At the transition-state theory on rev-vdW-DF2//r2SCAN+rVV10 (no better than guessing on published processes) level, the initial uptake of PH3 with no inhibitor on dimerized Si(100) (2×1) with one Si-H bond on every dimer atom vs. a-SiO2 with [OH] = 4.1 nm⁻² (under 10 Pa of precursor) (remark: this method missed its lab check on sticking probabilities; first steps on ideal surfaces, not a film's selectivity; one patch of a glass that a learned potential made; the limits are for a further step that takes 1 s or no time; the slab has a lower form; this approach missed its lab check on selectivity) shows a lower limit of the log10 uptake rate ratio (H-terminated Si/SiO2) at 400 °C of 3.3, a lower limit of the log10 uptake rate ratio (H-terminated Si/SiO2) at 500 °C of 1.4, a lower limit of the log10 uptake rate ratio (H-terminated Si/SiO2) at 600 °C of 0.1, a log₁₀ of the H-terminated Si to SiO2 uptake-rate ratio at 400 °C (upper limit) of 7.5, a log₁₀ of the H-terminated Si to SiO2 uptake-rate ratio at 500 °C (upper limit) of 7.4 and a log₁₀ of the H-terminated Si to SiO2 uptake-rate ratio at 600 °C (upper limit) of 6.7.